Relaxed structures from a DFT study of Au on Ga's site in GaAs (F-43m)

They can include metastable forms, forms that only their symmetry keeps from distorting, and reference structures, such as a clean host or a free molecule. Many lattices were held, and may come from another functional. Learned potentials proposed many of the starting structures, and made any amorphous part.

A supercell with the defect (108 As, 1 Au and 107 Ga atoms, net moment 2 μB), relaxed in HSE06:
216
Lattice="0 0 -17.0037 17.0042 0 0 0 -17.0043 0" pbc="T T T"
Ga 0.005 -5.669 -16.999
Ga 5.679 -5.679 -16.999
Ga 2.86 -2.86 -16.992
Ga 5.668 -0.005 -16.999
As 7.086 -15.588 -15.587
As 12.766 -15.582 -15.602
As 4.247 -12.757 -15.586
As 9.921 -12.753 -15.589
As 15.582 -12.765 -15.602
As 1.415 -9.921 -15.589
As 7.085 -9.922 -15.586
As 12.753 -9.921 -15.589
As 4.255 -7.091 -15.585
As 9.922 -7.085 -15.587
As 15.588 -7.086 -15.587
As 1.426 -4.262 -15.576
As 7.091 -4.255 -15.585
As 12.757 -4.247 -15.586
As 4.263 -1.427 -15.578
As 9.921 -1.415 -15.589
As 1.462 -15.611 -15.547
As 15.609 -1.461 -15.545
Ga 14.184 -16.998 -14.183
Ga 5.668 -14.174 -14.17
Ga 11.344 -14.174 -14.178
Ga 17.001 -14.182 -14.184
Ga 2.832 -11.338 -14.172
Ga 8.504 -11.34 -14.171
Ga 14.175 -11.343 -14.178
Ga 0.001 -8.504 -14.169
Ga 5.67 -8.507 -14.168
Ga 11.34 -8.504 -14.172
Ga 2.84 -5.678 -14.164
Ga 8.507 -5.67 -14.169
Ga 14.174 -5.668 -14.17
Ga 5.677 -2.84 -14.164
Ga 11.338 -2.832 -14.172
Ga 8.504 -0.001 -14.169
Ga 0.012 -2.861 -14.143
Ga 2.859 -0.012 -14.147
As 9.922 -15.586 -12.757
As 15.589 -15.589 -12.753
As 1.418 -12.757 -12.757
As 7.085 -12.753 -12.755
As 12.755 -12.755 -12.757
As 4.251 -9.922 -12.753
As 9.919 -9.919 -12.756
As 15.587 -9.922 -12.756
As 7.087 -7.086 -12.753
As 12.753 -7.084 -12.755
As 9.923 -4.251 -12.753
As 12.758 -1.418 -12.758
As 4.269 -15.588 -12.734
As 1.419 -7.091 -12.749
As 4.255 -4.255 -12.749
As 15.588 -4.27 -12.734
As 1.426 -1.428 -12.742
As 7.091 -1.419 -12.749
Ga 11.339 -17 -11.338
Ga 2.834 -14.174 -11.336
Ga 8.503 -14.171 -11.339
Ga 14.17 -14.17 -11.338
Ga 5.668 -11.339 -11.336
Ga 11.336 -11.336 -11.341
Ga 17 -11.338 -11.337
Ga 2.835 -8.507 -11.334
Ga 8.503 -8.503 -11.337
Ga 14.171 -8.502 -11.339
Ga 0.005 -5.679 -11.325
Ga 5.671 -5.67 -11.333
Ga 11.339 -5.667 -11.336
Ga 2.84 -2.84 -11.326
Ga 8.507 -2.835 -11.334
Ga 14.174 -2.834 -11.336
Ga 0.005 -0.004 -11.337
Ga 5.679 -0.005 -11.325
As 1.417 -15.588 -9.918
As 7.087 -15.585 -9.917
As 12.754 -15.587 -9.919
As 4.249 -12.753 -9.919
As 9.917 -12.751 -9.925
As 15.587 -12.754 -9.919
As 1.417 -9.922 -9.918
As 7.083 -9.919 -9.921
As 12.751 -9.916 -9.925
As 4.251 -7.086 -9.917
As 9.918 -7.083 -9.921
As 15.585 -7.087 -9.916
As 1.419 -4.255 -9.913
As 7.087 -4.251 -9.917
As 12.753 -4.249 -9.919
As 4.255 -1.419 -9.913
As 9.922 -1.417 -9.919
As 15.588 -1.416 -9.918
Ga 8.499 -17.002 -8.505
Ga -0.001 -14.171 -8.5
Ga 5.665 -14.171 -8.501
Ga 11.332 -14.167 -8.508
Ga 2.832 -11.339 -8.5
Ga 8.5 -11.335 -8.504
Ga 14.167 -11.332 -8.508
Ga 5.667 -8.503 -8.501
Ga 11.335 -8.5 -8.504
Ga 17.002 -8.499 -8.505
Ga 2.835 -5.67 -8.497
Ga 8.503 -5.667 -8.501
Ga 14.171 -5.665 -8.501
Ga 0.001 -2.834 -8.5
Ga 5.67 -2.835 -8.497
Ga 11.34 -2.832 -8.5
Ga 2.834 -0.001 -8.5
Ga 14.171 0.001 -8.5
As 4.247 -15.587 -7.082
As 9.908 -15.582 -7.096
As 15.585 -15.585 -7.083
As 1.415 -12.753 -7.083
As 7.08 -12.751 -7.088
As 12.746 -12.746 -7.095
As 4.248 -9.919 -7.085
As 9.915 -9.915 -7.089
As 15.582 -9.908 -7.096
As 1.417 -7.085 -7.082
As 7.083 -7.083 -7.085
As 12.751 -7.08 -7.088
As 4.251 -4.251 -7.081
As 9.919 -4.248 -7.085
As 15.586 -4.247 -7.082
As 1.415 -1.415 -7.083
As 7.085 -1.417 -7.082
As 12.753 -1.414 -7.083
Ga -0.001 -17.002 -5.663
Ga 5.666 -17 -5.665
Ga 11.32 -16.999 -5.684
Ga 2.826 -14.174 -5.661
Ga 8.496 -14.167 -5.672
Ga 14.161 -14.161 -5.677
Ga 5.663 -11.336 -5.668
Ga 11.332 -11.332 -5.672
Ga 16.999 -11.319 -5.685
Ga 2.832 -8.504 -5.664
Ga 8.5 -8.5 -5.669
Ga 14.167 -8.496 -5.672
Ga 5.668 -5.667 -5.665
Ga 11.336 -5.663 -5.668
Ga 17 -5.667 -5.665
Ga 2.832 -2.832 -5.666
Ga 8.504 -2.832 -5.664
Ga 14.174 -2.826 -5.661
As 7.084 -15.587 -4.25
As 12.722 -15.574 -4.283
As 9.909 -12.746 -4.258
As 15.574 -12.721 -4.283
As 1.415 -9.921 -4.251
As 7.08 -9.916 -4.253
As 12.746 -9.909 -4.258
As 4.249 -7.084 -4.251
As 9.917 -7.08 -4.254
As 15.587 -7.084 -4.251
As 7.085 -4.249 -4.251
As 9.921 -1.414 -4.251
As 1.403 -15.582 -4.24
As 4.247 -12.755 -4.249
As 1.417 -4.247 -4.247
As 12.755 -4.247 -4.249
As 4.247 -1.418 -4.246
As 15.583 -1.403 -4.238
Ga 14.147 -16.962 -2.861
Ga 16.962 -14.146 -2.86
Ga 2.82 -17 -2.821
Ga 5.666 -14.17 -2.834
Ga 11.327 -14.161 -2.843
Ga 2.826 -11.343 -2.83
Ga 8.496 -11.332 -2.837
Ga 14.161 -11.327 -2.843
Ga -0.001 -8.504 -2.833
Ga 5.665 -8.502 -2.833
Ga 11.332 -8.496 -2.837
Ga 2.834 -5.668 -2.83
Ga 8.502 -5.665 -2.833
Ga 14.17 -5.667 -2.834
Ga 5.668 -2.834 -2.83
Ga 11.344 -2.826 -2.83
Ga 17 -2.82 -2.82
Ga 8.504 0.001 -2.833
As 15.528 -15.526 -1.479
As 4.251 -15.591 -1.414
As 9.921 -15.585 -1.419
As 1.403 -12.764 -1.421
As 7.084 -12.754 -1.418
As 12.722 -12.721 -1.43
As 4.247 -9.922 -1.418
As 9.908 -9.908 -1.422
As 15.585 -9.921 -1.419
As 1.417 -7.086 -1.416
As 7.088 -7.087 -1.419
As 12.753 -7.084 -1.418
As 4.269 -4.269 -1.417
As 15.591 -4.253 -1.413
As 9.922 -4.247 -1.418
As 1.46 -1.458 -1.393
As 7.086 -1.417 -1.416
As 12.765 -1.403 -1.422
Ga 11.341 -17.003 -0.002
Au 16.951 -16.952 -0.049
Ga 2.821 -14.184 -0.004
Ga 8.504 -14.171 -0.001
Ga 14.146 -14.145 -0.041
Ga 5.666 -11.338 -0.004
Ga 11.319 -11.319 -0.005
Ga 17.002 -11.34 -0.002
Ga 2.834 -8.504 0.001
Ga 8.499 -8.499 -0.003
Ga 14.171 -8.504 -0.001
Ga 11.339 -5.666 -0.004
Ga 8.504 -2.834 0.001
Ga 14.182 -2.82 -0.005

A supercell with the defect (108 As, 1 Au and 107 Ga atoms), relaxed in HSE06:
216
Lattice="0 0 -17.0037 17.0042 0 0 0 -17.0043 0" pbc="T T T"
Ga 0.02 -16.929 -16.99
Ga 14.162 -14.167 -17.001
Ga 2.839 -2.803 -16.999
Ga 11.337 -0.005 -17.002
As 7.115 -15.595 -15.573
As 12.75 -15.589 -15.585
As 9.925 -12.752 -15.586
As 15.572 -12.753 -15.577
As 1.422 -9.972 -15.604
As 7.068 -9.949 -15.59
As 12.75 -9.909 -15.588
As 4.243 -7.096 -15.594
As 9.907 -7.085 -15.589
As 15.601 -7.095 -15.59
As 12.765 -4.253 -15.588
As 1.423 -4.238 -15.592
As 7.071 -4.241 -15.589
As 4.244 -1.363 -15.595
As 9.927 -1.429 -15.586
As 15.603 -1.389 -15.587
As 1.364 -15.501 -15.482
As 4.332 -12.86 -15.506
Ga 2.817 -16.959 -14.162
Ga 11.338 -14.172 -14.165
Ga 2.827 -11.41 -14.187
Ga 8.509 -11.339 -14.169
Ga 14.162 -11.33 -14.17
Ga 0.014 -8.532 -14.185
Ga 5.657 -8.519 -14.18
Ga 11.334 -8.494 -14.173
Ga 2.834 -5.667 -14.179
Ga 8.488 -5.666 -14.176
Ga 14.183 -5.675 -14.175
Ga 0.007 -2.821 -14.173
Ga 5.654 -2.806 -14.184
Ga 11.339 -2.847 -14.17
Ga 8.52 -0.014 -14.163
Ga 14.161 -0.003 -14.164
Ga 5.745 -14.207 -14.089
Ga 16.921 -14.166 -14.093
As 4.248 -9.949 -12.769
As 9.92 -9.911 -12.754
As 15.588 -9.92 -12.754
As 1.419 -7.095 -12.768
As 7.075 -7.093 -12.763
As 12.756 -7.081 -12.756
As 9.914 -4.259 -12.755
As 4.249 -4.241 -12.766
As 15.594 -4.248 -12.76
As 7.087 -1.419 -12.751
As 12.75 -1.429 -12.752
As 4.264 -15.597 -12.721
As 9.928 -15.593 -12.746
As 15.535 -15.6 -12.7
As 1.399 -12.762 -12.727
As 7.129 -12.745 -12.708
As 12.749 -12.75 -12.749
As 1.418 -1.411 -12.747
Ga 2.836 -14.173 -11.323
Ga 8.527 -14.181 -11.31
Ga 14.142 -14.165 -11.306
Ga 5.669 -11.339 -11.329
Ga 11.334 -11.332 -11.337
Ga 17 -11.328 -11.322
Ga 2.83 -8.514 -11.349
Ga 8.498 -8.499 -11.34
Ga 14.172 -8.499 -11.34
Ga 0.004 -5.673 -11.347
Ga 5.662 -5.666 -11.35
Ga 11.336 -5.67 -11.338
Ga 2.833 -2.835 -11.337
Ga 8.5 -2.841 -11.338
Ga 14.174 -2.841 -11.338
Ga 5.675 -0.014 -11.317
Ga 11.339 -0.008 -11.332
Ga 17 -0.005 -11.326
As 1.415 -15.591 -9.913
As 7.092 -15.593 -9.91
As 12.742 -15.594 -9.905
As 4.252 -12.752 -9.912
As 9.928 -12.746 -9.91
As 15.582 -12.749 -9.911
As 1.416 -9.91 -9.913
As 7.084 -9.911 -9.918
As 12.753 -9.914 -9.922
As 4.249 -7.085 -9.93
As 9.918 -7.085 -9.92
As 15.588 -7.079 -9.924
As 1.418 -4.256 -9.923
As 7.082 -4.259 -9.923
As 12.753 -4.253 -9.92
As 4.252 -1.43 -9.91
As 9.918 -1.424 -9.92
As 15.586 -1.427 -9.913
Ga 5.673 -14.172 -8.5
Ga 11.335 -14.169 -8.503
Ga 17.002 -14.169 -8.5
Ga 2.834 -11.331 -8.499
Ga 8.501 -11.332 -8.504
Ga 14.168 -11.328 -8.502
Ga -0.001 -8.489 -8.501
Ga 5.665 -8.494 -8.504
Ga 11.335 -8.501 -8.503
Ga 2.831 -5.668 -8.502
Ga 8.5 -5.67 -8.502
Ga 14.171 -5.667 -8.502
Ga 0.001 -2.844 -8.501
Ga 5.668 -2.848 -8.498
Ga 11.337 -2.836 -8.501
Ga 2.835 -0.005 -8.501
Ga 8.506 -0.008 -8.498
Ga 14.172 -0.006 -8.499
As 4.253 -15.589 -7.089
As 9.934 -15.594 -7.096
As 15.584 -15.588 -7.087
As 1.415 -12.749 -7.088
As 7.089 -12.75 -7.089
As 12.739 -12.744 -7.099
As 4.25 -9.909 -7.088
As 9.916 -9.913 -7.085
As 15.584 -9.906 -7.091
As 1.417 -7.076 -7.079
As 7.082 -7.081 -7.082
As 12.752 -7.083 -7.086
As 4.25 -4.253 -7.072
As 9.918 -4.253 -7.085
As 15.589 -4.253 -7.08
As 1.418 -1.421 -7.085
As 7.086 -1.429 -7.088
As 12.755 -1.421 -7.083
Ga 2.837 -14.167 -5.677
Ga 8.532 -14.165 -5.696
Ga 14.143 -14.171 -5.695
Ga 5.668 -11.33 -5.678
Ga 11.336 -11.328 -5.67
Ga 16.997 -11.328 -5.679
Ga 2.83 -8.5 -5.665
Ga 8.498 -8.499 -5.666
Ga 14.172 -8.494 -5.666
Ga 0.004 -5.659 -5.656
Ga 5.662 -5.675 -5.654
Ga 11.336 -5.667 -5.667
Ga 2.834 -2.823 -5.654
Ga 8.5 -2.841 -5.664
Ga 14.174 -2.834 -5.664
Ga 0.002 -0.001 -5.672
Ga 5.674 -0.003 -5.677
Ga 11.338 -0.005 -5.666
As 1.406 -15.57 -4.262
As 7.138 -15.601 -4.304
As 12.751 -15.588 -4.253
As 4.261 -12.752 -4.268
As 9.927 -12.749 -4.256
As 15.536 -12.735 -4.303
As 1.415 -9.924 -4.257
As 7.084 -9.92 -4.251
As 12.747 -9.905 -4.254
As 9.924 -1.427 -4.251
As 4.247 -7.095 -4.236
As 9.914 -7.079 -4.25
As 15.593 -7.083 -4.245
As 12.757 -4.253 -4.249
As 1.421 -4.238 -4.234
As 7.077 -4.248 -4.243
As 4.252 -1.388 -4.235
As 15.591 -1.412 -4.248
Ga 5.747 -14.165 -2.919
Ga 16.935 -14.15 -2.904
Ga 2.846 -16.928 -2.815
Ga 11.338 -14.169 -2.836
Ga 2.801 -11.387 -2.84
Ga 8.515 -11.328 -2.839
Ga 14.16 -11.327 -2.84
Ga 0.002 -8.513 -2.832
Ga 5.652 -8.532 -2.82
Ga 11.337 -8.489 -2.835
Ga 2.835 -5.669 -2.822
Ga 8.491 -5.673 -2.829
Ga 14.182 -5.659 -2.829
Ga 0.017 -2.801 -2.817
Ga 5.664 -2.821 -2.827
Ga 11.337 -2.843 -2.832
Ga 8.512 -0.005 -2.838
Ga 14.166 -0.001 -2.832
As 4.357 -15.5 -1.475
As 1.348 -12.811 -1.486
As 9.925 -15.591 -1.419
As 15.578 -15.571 -1.428
As 7.11 -12.761 -1.435
As 12.75 -12.749 -1.419
As 4.232 -9.973 -1.413
As 9.924 -9.91 -1.418
As 15.583 -9.925 -1.418
As 1.421 -7.098 -1.412
As 7.069 -7.095 -1.415
As 12.759 -7.077 -1.416
As 9.914 -4.255 -1.416
As 4.245 -4.238 -1.41
As 15.604 -4.238 -1.412
As 1.434 -1.359 -1.399
As 7.089 -1.409 -1.415
As 12.753 -1.421 -1.416
Ga 5.675 -16.956 -0.017
Au 2.826 -14.181 -0.007
Ga 8.513 -14.173 0.001
Ga 5.648 -11.41 -0.007
Ga 16.999 -11.387 -0.031
Ga 11.338 -11.331 0
Ga 2.834 -8.533 -0.001
Ga 8.489 -8.514 -0.004
Ga 14.173 -8.501 -0.004
Ga 0.012 -5.669 0.001
Ga 5.659 -5.667 0.001
Ga 11.336 -5.668 -0.003
Ga 8.5 -2.833 -0.001
Ga 14.183 -2.824 0
